Simulation summary

Within r2SCAN+rVV10, the reaction MoOCl4 → MoOCl4* (with its Mo=O added across a bond of the surface's Si, which opens) on amorphous SiO2 with Si-bound CH3 groups at an areal density of 4.1 nm⁻² (1.45 nm² cell) (remark: an unconfirmed saddle; one patch of a glass that a learned potential made; the slab may have a lower form) is found to have a Mo–O separation at the saddle point for the bond that forms of 2.28 angstrom, an O–Si separation at the saddle point for the bond that forms of 1.87 angstrom, an O–Si separation at the saddle point for the bond that breaks of 1.83 angstrom and a lower bound on ν_imag of the transition state of 44 cm⁻¹.
the reaction H2* → 2 H* on Al-terminated θ-CuAl2(001) precovered with 15.7 Al per nm² (1.46 nm² cell) was studied in r2SCAN+rVV10//rev-vdW-DF2 (remark: not checked against measurements; a stray imaginary mode, so a lower structure may lie near), where its ΔrE for separately adsorbed species equals -0.22 eV.
Within HSE06 ΔSCF, an Al atom (bonded to 3 O at 1.75 to 1.77 Å and 1 F at 1.83 Å; bonded to the added F; 0.5 Å into the amorphous Al2O3 from the interface) at an O vacancy with added F (charge +1; 0.9 Å into the amorphous Al2O3 from the interface) in a stack of amorphous Al2O3 on (-201) β-Ga2O3 (remark: atoms' shifts narrowly missed their lab check; one small model of the interface; the glass has partly ordered; the frozen core made Al's shifts 12% off in test molecules) is found to have an Al 2p chemical shift relative to the same atom in the absence of the defect of 1.11 eV.
the gas-phase reaction SiMe3(SiCl3) → SiMe3 + SiCl3 was studied in a collision-limit estimate on CCSD(T)//PBE0-D3(BJ) (remark: not checked against measurements), where its maximum possible log10 k∞ at 200 °C, k∞ in s⁻¹ equals -18.9, its maximum possible log10 k∞ at 300 °C, k∞ in s⁻¹ equals -12.1 and its maximum possible log10 k∞ at 400 °C, k∞ in s⁻¹ equals -7.4.
Y impurity replacing Hf at the 180° DW on (100) in the polar o-phase (Pca2_1) of Hf0.5Zr0.5O2 (with the tetragonal pattern kept and the polar layers in register, cations ordered in planes that alternate along c, charge -1, defect at (0, 0, 0) of the non-polar parent's cell, one defect per 51 Å² of wall, wall moving with oxygen staying in its cation tetrahedron) was studied in LDA on r2SCAN+rVV10 geometries (remark: not checked against measurements; the fixed cell favours places midway through a step; depends on the cell's width; uncorrected for its images' field, which can attract the wall), where its activation energy for the domain wall to step through the defect (easier direction) equals 0.088 eV, its Eb (wall step through the defect, harder direction) equals 0.089 eV, its overall activation energy for the domain wall to cross the defect, easier direction equals 0.349 eV and its ΔE_barrier for the DW to pass the defect, overall, harder direction equals 0.377 eV.
Within optB86b-vdW on r2SCAN geometries, Mo migration by the vacancy mechanism in Ti2CN [I41/amd] (an ordered alloy, on Ti's site, paired with a vacancy of Ti) (remark: not checked against measurements; activation energies built on it missed their lab check) is found to have a diffusion barrier along [100] of 4.64 eV, an upper-bound activation energy for migration in three dimensions of 5.13 eV and an E_saddle,max (solute hops) − E_min (solute–vacancy pair) of 4.60 eV.
Within r2SCAN+rVV10, the band of the O-H stretch of hydrogen-bonded OH bonded to two Hf (the lower in wavenumber of 2 such; one mode per cell) at the reacting site after the step O-H* + WF6 → O-WF5* + HF on hydroxylated (-111)-oriented monoclinic HfO2 surface with 2.3 × 10¹⁴ terminal and 2.3 × 10¹⁴ bridging OH per cm² (1.3 nm² cell) (remark: the product may have lower forms) is found to have an avg. bond length (stretching bonds) of 0.984 angstrom, a longitudinal Cartesian force constant between the bonded atoms of 39.4 eV/Å² and a H-bond contact distance between H and O of 1.88 angstrom.
The band of the C-H stretch of CH3 bonded to N (the highest in wavenumber of 3 such; one mode per cell) at the reacting site after the step N-H* + Hf(NEtMe)4 → N-Hf(NEtMe)3* + HNEtMe on AlN(10-10) passivated with one NH2 group on every outermost Al and one H atom on every outermost N (0.9 nm² cell) was studied in r2SCAN+rVV10 (remark: not checked against measurements; noisy force constants; the product may have lower forms), where its IR intensity per cell from the dynamic dipole normal to the surface equals 1.9 km/mol.
SiClF* → SiCl* + F* on the Si-terminated TaSi2(10-12) surface was studied in harmonic transition-state theory on rev-vdW-DF2 (remark: this method missed its lab check on barriers; the surface itself rearranges), where its log10 of the forward rate constant in s⁻¹ at 200 °C equals 8.6, its log10 of the forward rate constant in s⁻¹ at 300 °C equals 9.2, its log10 of the forward rate constant in s⁻¹ at 400 °C equals 9.6 and its log10(k_rev/s⁻¹) at 300 °C, per site at unit coverages equals 6.9.
Ta_i in 2H-molybdenum(IV) selenide was studied in HSE, where its shortest Ta–Se separation, defect charge +3 equals 2.57 angstrom, its shortest Ta–Se separation, defect charge +2 equals 2.59 angstrom and its shortest Ta–Se separation, defect charge -1 equals 2.34 angstrom.
An In atom (bonded to 6 O; 3.22 Å from the defect) at an O vacancy holding two H (charge +2; as one H on metal and a hydroxyl; the missing O was bonded to 1 In and 2 Ga; nearest metals Ga at 1.6 Å, In at 2.1 Å, Ga at 2.7 Å, Ga at 3.0 Å and In at 3.2 Å) in amorphous In-Ga-O with In:Ga = 1:1 was studied in r²SCAN (remark: not checked against measurements; a learned potential made the glass; without the cell's charged background, about 0.2 eV higher per unit of positive charge; with the core hole its sign may differ), where its In 1s binding energy shift in the initial-state approximation, relative to the In mean in the pristine film equals -0.10 eV and its initial-state indium 1s core-electron binding energy minus that of the same atom without the defect equals -0.01 eV.
Within scalar-relativistic Hartree-Fock, a free pair of neutral manganese and strontium atoms (lowest electronic state found, relative to the separate atoms) (remark: not checked against measurements) is found to have an interatomic potential at 1.2 Å of 54.89 eV, an interatomic potential at 1.3 Å of 38.28 eV, an interatomic potential at 1.4 Å of 27.44 eV, an interatomic potential at 1.5 Å of 20.29 eV, an interatomic potential at 1.6 Å of 15.53 eV and an interatomic potential at 1.8 Å of 9.663 eV.
adsorbed HO2 on hydroxylated alpha-Al2O3(0001), 15.3 bridging OH/nm² (coverage 0.73 per nm², intact) was studied in RPBE-D3//r2SCAN+rVV10 (remark: not checked against measurements), where its E_ads (negative for stable adsorption) equals -0.92 eV.
An O atom (bonded to 1 In, 1 Ga and 2 Zn; 2.79 Å from the defect) at an O vacancy holding two H (charge +2; as one H on metal and a hydroxyl; the missing O was bonded to 1 In, 1 Ga and 2 Zn; nearest metals Zn at 1.7 Å, Ga at 2.0 Å, Zn at 2.1 Å, In at 3.0 Å and Ga at 3.4 Å) in amorphous mixed oxide of indium, gallium and zinc in the atomic proportions 3:1:2 was studied in r²SCAN (remark: such values missed their lab check; a learned potential made the glass; includes a lasting rearrangement of the glass), where its electric quadrupole coupling constant C_Q of the O-17 nucleus equals -2.73 MHz and its asymmetry parameter η of the electric field gradient tensor equals 0.81.
Within GGA-PBEsol, the bcc Ta(110)/fcc Rh(111) interface (listed from the bottom up, matched at 9:11 surface cells, strained by up to 0.3%, each crystal's close-packed rows turned from the last one's by 5°) (remark: the same calculation in r2SCAN missed its lab check; an idealized interface) is found to have an interfacial work of adhesion, Rh overlayer on Ta of 5.72 J m-2.
As on O's site in Si2ON2 [Cmc21] was studied in r²SCAN (remark: this charge state isn't settled), where its Bader charge of the As atom in charge state +1 equals -0.71 e.